Calculated properties

compound & system & functional & remark & result \\
\hline
anatase TiO$_2$:Al,Ta (1 Al and 1 Ta at Ti sites, 16-formula-unit cell) & minimum-energy arrangement among those tried, cell and ions relaxed to zero stress, Pmm2 & PBEsol & not checked against measurements & calculated energy band gap 2.18 eV \\
Zn and Ti co-doped wurtzite AlN (8.33% and 8.33% of cation sites, respectively) & fully relaxed, single Al$_{40}$Zn$_4$Ti$_4$N$_{48}$ SQS & HSE06 & this method missed its lab check & calculated energy band gap (counting any defect levels) 3.07 eV \\
rutile TiO$_2$–ZrO$_2$ with (100) superlattice ordering & P2 phase, 1/3 stacking of cation planes, no applied stress & r2SCAN+rVV10 & not checked against measurements & calculated energy band gap 3.35 eV \\
perovskite BaZrO3 & (001) film at 0% biaxial strain, space group C2/m & LDA & not checked against measurements; its symmetry isn't settled & calculated energy band gap 3.28 eV \\
Pca2₁ ZrO$_2$ with 3.12% Ba on cation sites, compensated by vacancies on 1.56% of O sites & zero pressure, single Zr$_{31}$BaO$_{63}$ SQS realization, uniform (no nucleation or domain walls) switching via Pbcm with through-plane O displacement past the cations & HSE06 on r2SCAN+rVV10 geometries & - & calculated energy band gap (at the transition state) 4.95 eV \\
wurtzite Ga0.75Sc0.25N with Y on 4.17% of the cation sites & stress-free, one quasi-random Ga34Sc12Y2N48 cell, uniform polarization reversal through the layered hexagonal structure & HSE06 on r2SCAN+rVV10 geometries & - & calculated energy band gap (at the transition state) 2.63 eV \\
180° domain wall of (100) orientation in Zr$_{0.75}$Hf$_{0.25}$O$_2$ in its polar orthorhombic Pca2_1 structure & with the tetragonal pattern reversed and the polar layers in register, cations ordered with one Hf in each 12-atom cell & r2SCAN+rVV10 & not checked against measurements & calculated energy band gap (of a single domain, on the supercell's k-mesh) 4.48 eV; calculated energy band gap (with the walls, on the supercell's k-mesh) 4.26 eV; upward shift of the valence band top from its single-domain position 0.14 eV; conduction band edge relative to a single domain's -0.07 eV \\
GaN with 25% cation-site Sc doping in the layered-hexagonal (h-BN-type) phase, layers held planar & epitaxial constraint: wurtzite-phase (0001), biaxial strain -3%, single quasirandom configuration, Ga$_{36}$Sc$_{12}$N$_{48}$ & PBEsol & the same calculation in HSE06 missed its lab check & calculated energy band gap (counting any defect levels) 1.84 eV \\
tetragonal (P42/nmc) HfO2 with Sc on 12.5% of the cation sites and compensating vacancies on 3.12% of the O sites & clamped to the polar phase's (111) plane at -2% biaxial strain, in its own lowest orientation, one quasi-random Hf28Sc4O62 cell & HSE06 on r2SCAN+rVV10 geometries & not checked against measurements; the tetragonal cell is distorted, and is tetragonal only on average & calculated energy band gap (counting any defect levels) 5.96 eV \\
Ga-doped tetragonal (P42/nmc) Hf$_{0.5}$Zr$_{0.5}$O$_2$ with Ga on 6.25% of cation sites and compensating vacancies on 1.56% of O sites & on a (001) polar-phase template at -2% epitaxial strain, in its own energetically favored orientation, one Hf$_{15}$Zr$_{15}$Ga$_2$O$_{63}$ quasirandom configuration & r2SCAN+rVV10 & not checked against measurements; the tetragonal cell is distorted, and is tetragonal only on average & calculated energy band gap (counting any defect levels) 4.61 eV \\
dysprosium-doped ZrO$_2$, antipolar orthorhombic phase (Pbca), 18.8% of cation sites doped, 4.69% of oxygen sites vacant as compensation & fully relaxed, single Zr$_{26}$Dy$_6$O$_{61}$ SQS & HSE06 on r2SCAN+rVV10 geometries & not checked against measurements; the antipolar phase is strongly distorted; a more distorted form of the stress-free antipolar phase is lower; 4f levels left out & calculated energy band gap (counting any defect levels) 4.98 eV \\
polar orthorhombic (Pca21) HfO2 with Sr on 3.12% of the cation sites and compensating vacancies on 1.56% of the O sites & clamped to the polar phase's (001) plane at +1% biaxial strain, in its own lowest orientation, one quasi-random Hf31SrO63 cell & r2SCAN & not checked against measurements & calculated energy band gap (counting any defect levels) 4.22 eV \\
Pca2₁ HfO$_2$ with 3.12% Ta on cation sites and 1.56% N on anion sites & fully relaxed, single Hf$_{31}$TaO$_{63}$N SQS & HSE06 on r2SCAN+rVV10 geometries & not checked against measurements & calculated energy band gap (counting any defect levels) 5.11 eV \\
AlN with 33.3% cation-site In doping in the layered-hexagonal (h-BN-type) phase, layers held planar & epitaxial constraint: wurtzite-phase (0001), biaxial strain +1%, single quasirandom configuration, Al$_{32}$In$_{16}$N$_{48}$ & HSE06 on r2SCAN+rVV10 geometries & this method missed its lab check & calculated energy band gap (counting any defect levels) 2.90 eV \\
180° domain wall of (010) orientation in Hf$_{0.75}$Zr$_{0.25}$O$_2$ in its polar orthorhombic Pca2_1 structure & with the tetragonal pattern kept and the polar layers in register, cations ordered with one Zr in each 12-atom cell & r2SCAN+rVV10 & not checked against measurements & calculated energy band gap (of a single domain, on the supercell's k-mesh) 4.70 eV; calculated energy band gap (with the walls, on the supercell's k-mesh) 4.60 eV; upward shift of the valence band top from its single-domain position 0.12 eV; conduction band edge relative to a single domain's 0.02 eV \\
Ti-doped monoclinic ZrO$_2$ (P21/c) with 6.25% of cation sites substituted & on a (001) polar-phase template at +1% epitaxial strain, in its own energetically favored orientation, one Zr$_{30}$Ti$_2$O$_{64}$ quasirandom configuration & HSE06 on r2SCAN+rVV10 geometries & not checked against measurements & calculated energy band gap (counting any defect levels) 4.71 eV \\